First-principles data

vapor-phase ligand metathesis of MoO(CH3)Cl3 with Al(CH3)3 giving MoO(CH3)2Cl2 and Al(CH3)2Cl | ωB97X-D3(BJ) | R_Mo–Cl (reacting bond in reactant 1): 2.27 angstrom | Mo–Cl Mayer bond order in the first reactant (reacting bond): 1.09 | q(Mo) (Hirshfeld, reactant 1): 0.81 e | length of the reacting Al–C bond in the second reactant: 1.96 angstrom | Mayer bond index for the Al-C bond that reacts in the second reactant: 1.05 | Hirshfeld charge at the Al center of the second reactant: 0.59 e
the reactant complex of the gas-phase protolysis MoO(NH2)Cl3 + NH3 → MoO(NH2)2Cl2 + HCl, singlet | ωB97X-D3(BJ) | molybdenum–chlorine distance for the bond that the reaction cleaves: 2.46 angstrom | bond order (Mayer) of the Mo–Cl bond broken on going from reactants to products: 0.89 | hydrogen–nitrogen distance for the bond that the reaction cleaves: 1.02 angstrom | bond order (Mayer) of the H–N bond broken on going from reactants to products: 0.95 | Mo–N distance (bond formed in the reaction): 2.28 angstrom | Mo-N MBO (bond formed on reaction): 0.48
reactant complex (RC) of the protolysis MoCl3F2(g) + HF(g) → MoCl2F3(g) + HCl(g), multiplicity: doublet | ωB97X-D3(BJ) | molybdenum–chlorine distance for the bond that the reaction cleaves: 2.34 angstrom | bond order (Mayer) of the Mo–Cl bond broken on going from reactants to products: 0.98 | hydrogen–fluorine distance for the bond that the reaction cleaves: 0.95 angstrom | bond order (Mayer) of the H–F bond broken on going from reactants to products: 0.89 | Mo–F distance (bond formed in the reaction): 2.40 angstrom | Mo-F MBO (bond formed on reaction): 0.23
gas-phase protolysis Mo((CH3)3CN)2Cl2 + HCOOH → Mo((CH3)3CN)2(HCOO)Cl + HCl | ωB97X-D3(BJ) | R_Mo–Cl (reacting bond in reactant 1): 2.29 angstrom | Mo–Cl Mayer bond order in the first reactant (reacting bond): 0.93 | q(Mo) (Hirshfeld, reactant 1): 0.70 e | length of the reacting H–O bond in the second reactant: 0.97 angstrom | Mayer bond index for the H-O bond that reacts in the second reactant: 0.95
protonolysis reaction Mo(NH2)3Cl2(g) + NH3(g) → Mo(NH2)4Cl(g) + HCl(g) | ωB97X-D3(BJ) | R_Mo–Cl (reacting bond in reactant 1): 2.34 angstrom | Mo–Cl Mayer bond order in the first reactant (reacting bond): 1.01 | q(Mo) (Hirshfeld, reactant 1): 0.75 e | length of the reacting H–N bond in the second reactant: 1.01 angstrom | Mayer bond index for the H-N bond that reacts in the second reactant: 1.00
intermediate species in the vapor-phase ligand exchange of MoOCl3 with Zn(C2H5)2 producing MoO(C2H5)Cl2 and Zn(C2H5)Cl, doublet, with both the old and the new bonds, off the path | ωB97X-D3(BJ) | molybdenum–chlorine distance for the bond that the reaction cleaves: 2.35 angstrom | bond order (Mayer) of the Mo–Cl bond broken on going from reactants to products: 0.83 | zinc–carbon distance for the bond that the reaction cleaves: 2.24 angstrom | bond order (Mayer) of the Zn–C bond broken on going from reactants to products: 0.35 | Mo–C distance (bond formed in the reaction): 2.28 angstrom | Mo-C MBO (bond formed on reaction): 0.71
gas-phase TS connecting MoOCl3 + (CH3)3CNH2 with MoO((CH3)3CNH)Cl2 + HCl by protolysis, doublet PES | ωB97X-D3(BJ) | Mo···Cl separation in the bond undergoing cleavage: 2.82 angstrom | MBO(Mo–Cl) for the breaking bond: 0.38 | H···N separation in the bond undergoing cleavage: 1.70 angstrom | MBO(H–N) for the breaking bond: 0.11 | distance between the Mo and N atoms of the bond being made: 1.98 angstrom | Mayer's bond order for the nascent molybdenum-nitrogen bond: 0.87
reactant complex (RC) of the protolysis MoO(OH)2Cl2(g) + H2O(g) → MoO(OH)3Cl(g) + HCl(g), spin multiplicity 1 | ωB97X-D3(BJ) | molybdenum–chlorine distance for the bond that the reaction cleaves: 2.33 angstrom | bond order (Mayer) of the Mo–Cl bond broken on going from reactants to products: 0.99 | hydrogen–oxygen distance for the bond that the reaction cleaves: 0.97 angstrom | bond order (Mayer) of the H–O bond broken on going from reactants to products: 0.96 | Mo–O distance (bond formed in the reaction): 2.49 angstrom | Mo-O MBO (bond formed on reaction): 0.27